DFT results

r²SCAN+rVV10 run on (010) face of orthorhombic NiSi (Pnma, b shortest), initially bare, with hydrogen adsorbed at an areal density of 28.3 atoms nm⁻², 1.13 nm^2 surface supercell (remark: a rebuilt layer, which a real surface needn't reach; the starting surface has a lower form) finished: total number of ruptured back bonds in the cell = 14